Computed values

transition-state theory on HSE06-D3(BJ)//r2SCAN+rVV10 predicts that (cyclopentadienyl)indium adsorbed on a full inhibitor layer of (dimethylamino)trimethylsilane (bound by SiMe3(NMe2) + H* → SiC3H9* + C2H7N; 2.8 per nm²) on amorphous SiO2 with 4.1 OH/nm² (1.45 nm² cell, gas at 10 Pa) (remark: not checked against measurements; one patch of a glass that a learned potential made; the slab has a lower form; with estimated vibrations) has a log₁₀ of the equilibrium fractional surface coverage of the undissociated molecule at 250 °C, reactions excluded of -8.3.